Computed values

monoclinic Ga2Mn7O6 (C2/m, #12) by PBEsol => calculated bandgap 0.00 eV
cubic CuPdPtV (F-43m, #216) by HSE06 => calculated bandgap 0.00 eV